Within r2SCAN+rVV10, Y5Ge2Sb2 in Cmce is found to have an Y 4d orbital occupancy per atom of 2.0, a normalized first moment of the occupied Y 4d projected density of states about EF of -2.53 eV, a Ge 4s orbital occupancy per atom of 1.4, a normalized first moment of the occupied Ge 4s projected density of states about EF of -8.59 eV, a Ge 4p orbital occupancy per atom of 3.2 and a normalized first moment of the occupied Ge 4p projected density of states about EF of -2.40 eV.